- unsupported 6-cation-layer (100) slab cleaved from ferroelectric o-Hf₀.₅Zr₀.₅O₂ (Pca21), P along c, Hf and Zr ordered on alternate planes, F substituted for 2 O per 26 Å² on each face, 2 F per O removed: r²SCAN+rVV10 (remark: the same calculation in HSE06 missed its lab check; the k-mesh can miss a band edge) ionisation energy (from the bulk band edge, polarization's positive face) 9.35 eV, ionisation energy (from the bulk band edge, polarization's negative face) 9.47 eV